Formula	Symmetry	Functional	Result
La4Mn3RuSi4	P-4m2, No. 115	DFT-r2SCAN	Ru atomic magnetic moment μ(Ru) -0.24 μB
C14H19NO	C2	r²SCAN+rVV10	theoretical electronic band gap 4.19 eV